Calculated properties

Crystal & Symmetry & System & Functional & Substitution energy [eV] \\
\hline
HfPdCu & P4/nmm & Ag substituting for Pd, 1 in 8 & HSE06 & 1.61 \\